formula, case, method, remark, energy of the transition state relative to the gas-phase reactant [eV]
the reaction SiH3OC(CH3)(CHC(CH3)(O))* → acac* + SiH3* on Mo(110), acac: acetylacetonate, rev-vdW-DF2, this method missed its lab check; it probably has a faster way to split, -4.18